Calculated properties

## Y2AlSnSi2 (P-1)
PW91 results
computed energy gap: 0.00 eV